Computed values

Q: What does r2SCAN+D4 give for trigonal AsP [P-3m1]?
A: The density of states within about 0.2 eV of the Fermi level is 0.074 states/eV per atom.

Task: estimate the DFT-r2SCAN result for tetragonal Ta2TiVN4 [P4mm].
Answer: density of states within about 0.2 eV of the Fermi level 0.501 states/eV per atom

Q: What does DFT-r2SCAN give for L21 Ni2CuSb?
A: The density of states within about 0.2 eV of the Fermi level is 0.471 states/eV per atom, the mean Fermi velocity is 6.715 10⁵ m/s, the Drude plasma energy (mean over directions) is 6.697 eV and the resistivity times mean free path, ρλ (mean over directions) is 7.591 10⁻¹⁶ Ω m².

Q: What does DFT-PBEsol give for LaZrZn6 [P-6m2]?
A: The density of states within about 0.2 eV of the Fermi level is 0.521 states/eV per atom, the shear modulus (Hill average) is 26.03 GPa, the Young's modulus (Hill average) is 70.99 GPa, the elastic constant C11 is 107.0 GPa, the elastic constant C12 is 73.46 GPa and the elastic constant C13 is 69.10 GPa.